Calculated properties

V_P near the HfO2/InP(001) interface with In termination, 2.0 Å into the InP from interface 2, the lower cation-terminated (001) face of InP against HfO2, at a site bonded to 4 In | HSE06 (remark: one site in one model; this method missed its lab check) | isotropic In-115 hyperfine coupling of the atom with the most spin (charge state -4) 4577.3 MHz